Calculated properties

With transition-state theory on rev-vdW-DF2//r²SCAN+rVV10, we obtain for the reaction NH2* + BuSH → SBu* + NH3 (BuSH = butanethiol) on Si(100)-2×1 fully covered by H–Si–Si–NH2 dimers with the same orientation along the row (A = 1.18 nm², P = 10 Pa) (remark: this method missed its lab check on sticking probabilities) a log10(r_net / s⁻¹) per site at 150 °C, competing reactions neglected of -2.8, a log10(r_net / s⁻¹) per site at 250 °C, competing reactions neglected of -2.7, a log10(r_net / s⁻¹) per site at 350 °C, competing reactions neglected of -2.6 and a log10(r_net / s⁻¹) per site at 450 °C, competing reactions neglected of -2.5.
Calculations on the reaction Si-H* + SiMe3(NMe2) → Si-SiMe3* + HNMe2 (SiMe3(NMe2) = (dimethylamino)trimethylsilane) on (101) surface of α-cristobalite SiO2 with 4.9 Si–H bonds per nm² (A = 1.63 nm², P = 10 Pa) with transition-state theory on optB88-vdW//r²SCAN+rVV10 (remark: r2SCAN+rVV10 missed its lab check on sticking probabilities; with estimated vibrations) yield a log10(r_net / s⁻¹) per site at 150 °C, competing reactions neglected of -19.2, a log10(r_net / s⁻¹) per site at 250 °C, competing reactions neglected of -16.1, a log10(r_net / s⁻¹) per site at 350 °C, competing reactions neglected of -14.0 and a log10(r_net / s⁻¹) per site at 450 °C, competing reactions neglected of -12.4.
Calculations on the reaction Cl* + Ge2H6 → H* + GeH2(GeH3)Cl on dimerized (100) face of Si0.5Ge0.5 (2×1 reconstruction, every dimer atom singly Cl-terminated) (A = 1.22 nm², P = 10 Pa) with transition-state theory on optB88-vdW//r²SCAN+rVV10 (remark: r2SCAN+rVV10 missed its lab check on sticking probabilities; a lower path may exist; a lower, reacted state exists; one random arrangement of the alloy) yield a log10(r_net / s⁻¹) per site at 150 °C, competing reactions neglected of -11.4, a log10(r_net / s⁻¹) per site at 250 °C, competing reactions neglected of -9.2, a log10(r_net / s⁻¹) per site at 350 °C, competing reactions neglected of -7.6 and a log10(r_net / s⁻¹) per site at 450 °C, competing reactions neglected of -6.5.
With transition-state theory on r²SCAN+rVV10, we obtain for the reaction O-H* + MoO2Cl2 → O-MoO2Cl* + HCl at a full inhibitor layer of trichloro(propyl)silane (bound by Si(nPr)Cl3 + H* → SiC3H7Cl2* + HCl; 2.7 per nm²) on amorphous Al2O3 with 7.2 OH per nm² (1.11 nm² cell, gas at 10 Pa) (remark: not checked against measurements; from a constrained structure, not a true saddle; one patch of a glass that a learned potential made; the separated products may be too high; the slab has a lower form; with estimated vibrations) a log10(r_net / s⁻¹) per site at 250 °C, competing reactions neglected of -3.9, a log10(r_net / s⁻¹) per site at 400 °C, competing reactions neglected of -3.3 and a log10(r_net / s⁻¹) per site at 550 °C, competing reactions neglected of -2.9.
With transition-state theory on optB88-vdW//r²SCAN+rVV10, we obtain for the reaction N-H* + Ru(EtCp)2 → N-Ru(EtCp)* + EtCpH (Ru(EtCp)2 = bis(ethylcyclopentadienyl)ruthenium) at a full inhibitor layer of hexafluoroacetylacetone (enol) (bound by Hhfac + NH2* → C5HO2F6* + NH3; 1.7 per nm²) on a-Si3N4 slab terminated by NH2 (4.3 nm⁻²) and NH (4.3 nm⁻²) (A = 1.16 nm², P = 10 Pa) (remark: not checked against measurements; its edge-sharing tetrahedra may be unusually reactive; one patch of a glass that a learned potential made; the slab has a lower form; with estimated vibrations) a log10(r_net / s⁻¹) per site at 150 °C, competing reactions neglected of -32.6, a log10(r_net / s⁻¹) per site at 250 °C, competing reactions neglected of -25.7 and a log10(r_net / s⁻¹) per site at 350 °C, competing reactions neglected of -21.0.
With transition-state theory on r²SCAN+rVV10, we obtain for the reaction C2H5O* + H* → EtOH at a full inhibitor layer of ethanol (bound by EtOH + OH* → C2H5O* + H2O; 5.9 per nm²) on amorphous HfO2 surface bearing 6.7 OH groups per nm² (lateral cell area: 1.19 nm²) (remark: this method missed its lab check on layers' densities and losses; one patch of a glass that a learned potential made; the loss may only thin the layer) a log10(r_net / s⁻¹) per site at 150 °C, competing reactions neglected of 5.6, a log10(r_net / s⁻¹) per site at 250 °C, competing reactions neglected of 8.0, a log10(r_net / s⁻¹) per site at 350 °C, competing reactions neglected of 9.4 and a log10(r_net / s⁻¹) per site at 450 °C, competing reactions neglected of 10.2.
With transition-state theory on optB88-vdW//r²SCAN+rVV10, we obtain for the reaction O-H* + SiMe2(NMe2)2 → O-SiMe2(NMe2)* + HNMe2 (SiMe2(NMe2)2 = bis(dimethylamino)dimethylsilane) on disordered RuO2 layer on Ru(0001), with 3.8 OH per nm² (a model of ruthenium's native oxide) (1.57 nm² cell, gas at 10 Pa) (remark: r2SCAN+rVV10 missed its lab check on sticking probabilities; a higher saddle may lie on the way; includes a change of the surface's moments; includes a rearrangement of the surface; its electronic state is in doubt; one patch of a glass that a learned potential made; with estimated vibrations) a log10(r_net / s⁻¹) per site at 150 °C, competing reactions neglected of 4.3, a log10(r_net / s⁻¹) per site at 250 °C, competing reactions neglected of 4.3, a log10(r_net / s⁻¹) per site at 350 °C, competing reactions neglected of 4.2 and a log10(r_net / s⁻¹) per site at 450 °C, competing reactions neglected of 4.0.
Calculations on the reaction HfCl4 → HfCl3* + Cl* on amorphous TiO2 surface bearing 4.1 OH groups per nm² (A = 1.46 nm², P = 10 Pa) with transition-state theory on ωB97M-V//r²SCAN+rVV10 (remark: r2SCAN+rVV10 missed its lab check on sticking probabilities; one patch of a glass that a learned potential made; other bonds change too; the product can fall back, so it assumes a further step that takes 1 s) yield a log10(r_net / s⁻¹) per site at 150 °C, competing reactions neglected of -6.2, a log10(r_net / s⁻¹) per site at 250 °C, competing reactions neglected of -5.1, a log10(r_net / s⁻¹) per site at 350 °C, competing reactions neglected of -4.4 and a log10(r_net / s⁻¹) per site at 450 °C, competing reactions neglected of -3.9.
Calculations on the reaction Ta(NtBu)(NMe2)3 → Ta(NtBu)(NMe2)2* + NMe2* (Ta(NtBu)(NMe2)3 = (tert-butylimido)tris(dimethylamido)tantalum) at a full inhibitor layer of butanethiol (bound by BuSH → C4H9* + S* + ½ H2; 2.7 per nm²) on bare W(110) (1.48 nm² cell, gas at 10 Pa) with transition-state theory on r²SCAN+rVV10 (remark: not checked against measurements; the inhibitors move aside, over an unknown barrier; the product can fall back, so it assumes a further step that takes 1 s; with estimated vibrations) yield a log10(r_net / s⁻¹) per site at 150 °C, competing reactions neglected of -14.2, a log10(r_net / s⁻¹) per site at 250 °C, competing reactions neglected of -15.1 and a log10(r_net / s⁻¹) per site at 350 °C, competing reactions neglected of -15.7.
Calculations on the reaction Hf(NO3)4 → HfN4O12* (with its ring open) at a full inhibitor layer of acetylacetone (enol) (bound by Hacac → C5H7O2* + ½ H2; 2.5 per nm²), less one molecule per cell, on pristine Ru(0001) (A = 1.57 nm², P = 10 Pa) with transition-state theory on r²SCAN+rVV10 (remark: not checked against measurements; other bonds change too; with estimated vibrations) yield a log10(r_net / s⁻¹) per site at 150 °C, competing reactions neglected of 4.1, a log10(r_net / s⁻¹) per site at 250 °C, competing reactions neglected of 4.0 and a log10(r_net / s⁻¹) per site at 350 °C, competing reactions neglected of 4.0.
Calculations on the reaction CoCp2 → Co(C5H5)* + C5H5* (CoCp2 = bis(cyclopentadienyl)cobalt) at a full inhibitor layer of butanethiol (bound by BuSH → C4H9S* + ½ H2; 6.1 per nm²) on pristine Cu(111) (A = 1.48 nm², P = 10 Pa) with transition-state theory on optB88-vdW//r²SCAN+rVV10 (remark: not checked against measurements; a surface atom is drawn up, over an unknown barrier; from a constrained structure, not a true saddle; the final products' energy is unknown; with estimated vibrations) yield a log10(r_net / s⁻¹) per site at 150 °C, competing reactions neglected of -30.6, a log10(r_net / s⁻¹) per site at 250 °C, competing reactions neglected of -24.7 and a log10(r_net / s⁻¹) per site at 350 °C, competing reactions neglected of -20.7.
Calculations on the reaction AlEt3 → C6H14Al* + H* (by C-H scission; AlEt3 = triethylaluminium) on pristine Mo(110) (A = 1.12 nm², P = 10 Pa) with transition-state theory on rev-vdW-DF2//r²SCAN+rVV10 (remark: this method missed its lab check on sticking probabilities; a lower path may exist; with estimated vibrations) yield a log10(r_net / s⁻¹) per site at 150 °C, competing reactions neglected of 4.4, a log10(r_net / s⁻¹) per site at 250 °C, competing reactions neglected of 4.3, a log10(r_net / s⁻¹) per site at 350 °C, competing reactions neglected of 4.3 and a log10(r_net / s⁻¹) per site at 450 °C, competing reactions neglected of 4.3.
With transition-state theory on r²SCAN+rVV10, we obtain for the reaction N-H* + PH3 → N-PH2* + H2 on amorphous Si2N2O surface model with NH2, OH and NH groups at respective areal densities of 1.7, 3.4 and 3.4 nm⁻² (A = 1.18 nm², P = 10 Pa) (remark: this method missed its lab check on sticking probabilities; its edge-sharing tetrahedra may be unusually reactive; one patch of a glass that a learned potential made; the slab has a lower form) a log10(r_net / s⁻¹) per site at 150 °C, competing reactions neglected of -24.4, a log10(r_net / s⁻¹) per site at 250 °C, competing reactions neglected of -19.7, a log10(r_net / s⁻¹) per site at 350 °C, competing reactions neglected of -16.5 and a log10(r_net / s⁻¹) per site at 450 °C, competing reactions neglected of -14.2.
Calculations on the reaction Ru(tmm)(CO)3 → C7H5O3Ru* + H* (by C-H scission; Ru(tmm)(CO)3 = tricarbonyl(trimethylenemethane)ruthenium) at a full inhibitor layer of (dimethylamino)trimethylsilane (bound by SiMe3(NMe2) → SiC5H14N* + ½ H2; 1.8 per nm²) on pristine Pt(111) (A = 1.67 nm², P = 10 Pa) with transition-state theory on optB88-vdW//r²SCAN+rVV10 (remark: not checked against measurements; other bonds change too; the inhibitors move aside, over an unknown barrier; with estimated vibrations) yield a log10(r_net / s⁻¹) per site at 150 °C, competing reactions neglected of -14.9, a log10(r_net / s⁻¹) per site at 250 °C, competing reactions neglected of -12.4 and a log10(r_net / s⁻¹) per site at 350 °C, competing reactions neglected of -10.7.
With transition-state theory on optB88-vdW//r²SCAN+rVV10, we obtain for the reaction O-H* + HfI4 → O-HfI3* + HI on hydroxylated (-111) surface of monoclinic ZrO2, with 4.5 bridging OH groups per nm² (A = 1.33 nm², P = 10 Pa) (remark: r2SCAN+rVV10 missed its lab check on sticking probabilities; a lower path may exist; includes a rearrangement of the surface; other bonds change too) a log10(r_net / s⁻¹) per site at 150 °C, competing reactions neglected of -0.3, a log10(r_net / s⁻¹) per site at 250 °C, competing reactions neglected of 2.7, a log10(r_net / s⁻¹) per site at 350 °C, competing reactions neglected of 3.8 and a log10(r_net / s⁻¹) per site at 450 °C, competing reactions neglected of 3.9.
Calculations on the reaction CHO2* → H* + CO2 at a full inhibitor layer of HCOOH (bound by HCOOH → CHO2* + ½ H2; 5.6 per nm²) on TiN (100), bare (lateral cell area: 1.78 nm²) with transition-state theory on r²SCAN+rVV10 (remark: this method missed its lab check on layers' densities and losses; a higher saddle may lie on the way) yield a log10(r_net / s⁻¹) per site at 150 °C, competing reactions neglected of -15.4, a log10(r_net / s⁻¹) per site at 250 °C, competing reactions neglected of -9.2, a log10(r_net / s⁻¹) per site at 350 °C, competing reactions neglected of -5.0 and a log10(r_net / s⁻¹) per site at 450 °C, competing reactions neglected of -2.0.
With transition-state theory on rev-vdW-DF2//r²SCAN+rVV10, we obtain for the reaction O-H* + Ru(EtCp)(NC4H4) → O-Ru(NC4H4)* + EtCpH (Ru(EtCp)(NC4H4) = (ethylcyclopentadienyl)(pyrrolyl)ruthenium) on amorphous Ta2O5 surface bearing 4.7 OH groups per nm² (A = 1.27 nm², P = 10 Pa) (remark: this method missed its lab check on sticking probabilities; one patch of a glass that a learned potential made; the product can fall back, so it assumes a further step that takes 1 s; the slab has a lower form; with estimated vibrations) a log10(r_net / s⁻¹) per site at 150 °C, competing reactions neglected of -16.5, a log10(r_net / s⁻¹) per site at 250 °C, competing reactions neglected of -10.2, a log10(r_net / s⁻¹) per site at 350 °C, competing reactions neglected of -7.2 and a log10(r_net / s⁻¹) per site at 450 °C, competing reactions neglected of -5.9.
Calculations on the reaction MoO2Cl2 → MoO2Cl* + Cl* on (0001) surface of wurtzite CoO bearing 5.7 bridging OH groups per square nanometre, representing cobalt native oxide (A = 1.40 nm², P = 10 Pa) with transition-state theory on HSE06-D3(BJ)//r²SCAN+rVV10 (remark: r2SCAN+rVV10 missed its lab check on sticking probabilities; includes a rearrangement of the surface; other bonds change too; the product can fall back, so it assumes a further step that takes 1 s) yield a log10(r_net / s⁻¹) per site at 150 °C, competing reactions neglected of 2.4, a log10(r_net / s⁻¹) per site at 250 °C, competing reactions neglected of 2.0, a log10(r_net / s⁻¹) per site at 350 °C, competing reactions neglected of 1.8 and a log10(r_net / s⁻¹) per site at 450 °C, competing reactions neglected of 1.6.
With transition-state theory on r²SCAN+rVV10, we obtain for the reaction HfCp(NMe2)3 → Hf(NMe2)3* + C5H5* (HfCp(NMe2)3 = (cyclopentadienyl)tris(dimethylamido)hafnium) on bare C54-TiSi2(001) slab (A = 1.57 nm², P = 10 Pa) (remark: this method missed its lab check on sticking probabilities; a higher saddle may lie on the way; other bonds change too; the adsorbed molecule has a nearly broken bond; the product can fall back, so it assumes a further step that takes 1 s; the slab has a lower form; with estimated vibrations) a log10(r_net / s⁻¹) per site at 150 °C, competing reactions neglected of -0.6, a log10(r_net / s⁻¹) per site at 250 °C, competing reactions neglected of -0.7, a log10(r_net / s⁻¹) per site at 350 °C, competing reactions neglected of -0.9 and a log10(r_net / s⁻¹) per site at 450 °C, competing reactions neglected of -3.0.
Calculations on the reaction [C6H6N]* + HfCl4 → Cl* + [C6H6N]HfCl3 at a full inhibitor layer of aniline (bound by aniline → C6H6N* + ½ H2; 4.3 per nm²), less one molecule per cell, on bare NiAl(110) (0.92 nm² cell, gas at 10 Pa) with transition-state theory on rev-vdW-DF2//r²SCAN+rVV10 (remark: not checked against measurements; from a constrained structure, not a true saddle; with estimated vibrations) yield a log10(r_net / s⁻¹) per site at 150 °C, competing reactions neglected of 0.0, a log10(r_net / s⁻¹) per site at 250 °C, competing reactions neglected of 0.1 and a log10(r_net / s⁻¹) per site at 350 °C, competing reactions neglected of 0.2.
Calculations on the reaction [C2H3O2]* + MoCl5 → Cl* + [C2H3O2]MoCl4* at a full inhibitor layer of acetic acid (bound by AcOH → C2H3O2* + ½ H2; 6.8 per nm²) on bare Co(0001) (1.47 nm² cell, gas at 10 Pa) with transition-state theory on optB88-vdW//r²SCAN+rVV10 (remark: not checked against measurements; a chelated product may be lower; a product has no bond to the surface, and might desorb; an unconfirmed saddle; each molecule is taken to wait as the bound ion; the adsorbed precursor is ionized, so this holds only at about one per cell; the product can fall back, so it assumes a further step that takes 1 s; with estimated vibrations) yield a log10(r_net / s⁻¹) per site at 250 °C, competing reactions neglected of -6.2, a log10(r_net / s⁻¹) per site at 400 °C, competing reactions neglected of -4.5 and a log10(r_net / s⁻¹) per site at 550 °C, competing reactions neglected of -4.0.
With transition-state theory on HSE06-D3(BJ)//r²SCAN+rVV10, we obtain for the reaction MoO2Br2 → MoO2Br* + Br* on amorphous MoO3 with 4.1 OH per nm² (a model of molybdenum's native oxide) (1.46 nm² cell, gas at 10 Pa) (remark: r2SCAN+rVV10 missed its lab check on sticking probabilities; from a constrained structure, not a true saddle; one patch of a glass that a learned potential made; the product can fall back, so it assumes a further step that takes 1 s; with estimated vibrations) a log10(r_net / s⁻¹) per site at 150 °C, competing reactions neglected of -8.8, a log10(r_net / s⁻¹) per site at 250 °C, competing reactions neglected of -9.8, a log10(r_net / s⁻¹) per site at 350 °C, competing reactions neglected of -10.5 and a log10(r_net / s⁻¹) per site at 450 °C, competing reactions neglected of -11.0.